Task: estimate the DFT (LDA) result for Li6 P2 Se5 Te3 in P1, #1 (remark: doubtful: it includes the strain energy of another functional's geometry).
Answer: mixing energy relative to Li₃PSe₄ and Li₃PTe₄ in the Pmn21 structure 1.519 meV per atom

Task: estimate the DFT-HSE06 result for Li6 P2 Se1 Te7 in Pm, #6 (remark: doubtful: it includes the strain energy of another functional's geometry).
Answer: mixing energy relative to Li₃PSe₄ and Li₃PTe₄ in the Pmn21 structure 1.129 meV per atom